DFT results

## NbN in Cmcm, no. 63
PBEsol+DMFT results
maximum PM-phase persistent d-shell moment: 0.084 μ_B
maximum instantaneous local moment of a d shell: 1.590 μ_B
mass enhancement m*/m: 1.103

## Al3Ni4W in I4/mmm, no. 139
PBEsol+DMFT results
maximum PM-phase persistent d-shell moment: 0.039 μ_B
maximum instantaneous local moment of a d shell: 0.989 μ_B
mass enhancement m*/m: 1.165

## ZnAuNi2 in P4/mmm, no. 123, at 7.5 GPa
PBEsol+DMFT results
maximum PM-phase persistent d-shell moment: 0.219 μ_B
maximum instantaneous local moment of a d shell: 0.965 μ_B
mass enhancement m*/m: 1.872

## BiNi4Hf4Sb3 in Amm2, no. 38
PBEsol+DMFT results
maximum PM-phase persistent d-shell moment: 0.053 μ_B
maximum instantaneous local moment of a d shell: 1.035 μ_B
mass enhancement m*/m: 1.069

## Ag2Pt5V in I4/mmm, no. 139
PBEsol+DMFT results
maximum PM-phase persistent d-shell moment: 0.609 μ_B
maximum instantaneous local moment of a d shell: 1.932 μ_B
mass enhancement m*/m: 1.196

## CoIr2Zr4 in R-3m, no. 166, at 4 GPa
PBEsol+DMFT results
maximum PM-phase persistent d-shell moment: 0.704 μ_B
maximum instantaneous local moment of a d shell: 1.565 μ_B
mass enhancement m*/m: 1.546

## VRh3 in Pm-3m, +2.4% biaxial strain in the (111) plane, other dimensions held
PBEsol+DMFT results
maximum PM-phase persistent d-shell moment: 0.164 μ_B
maximum instantaneous local moment of a d shell: 1.889 μ_B
mass enhancement m*/m: 1.220

## GaPd3AuNi in P-6m2, no. 187
PBEsol+DMFT results
maximum PM-phase persistent d-shell moment: 0.314 μ_B
maximum instantaneous local moment of a d shell: 1.021 μ_B
mass enhancement m*/m: 1.543

## cubic perovskite FeSrO3, under biaxial strain of -1% in the (111) plane
PBEsol+DMFT results
maximum PM-phase persistent d-shell moment: 3.689 μ_B
maximum instantaneous local moment of a d shell: 3.859 μ_B

## MAX-phase AlCr2C
PBEsol+DMFT results
maximum PM-phase persistent d-shell moment: 0.331 μ_B
maximum instantaneous local moment of a d shell: 1.927 μ_B
mass enhancement m*/m: 1.341

## V3WO8 in Immm, no. 71
PBEsol+DMFT results
maximum PM-phase persistent d-shell moment: 1.909 μ_B
maximum instantaneous local moment of a d shell: 2.211 μ_B

## Pt3CoCa2 in R-3m, no. 166
PBEsol+DMFT results
remark: not the ground state
maximum PM-phase persistent d-shell moment: 0.972 μ_B
maximum instantaneous local moment of a d shell: 1.629 μ_B
mass enhancement m*/m: 1.920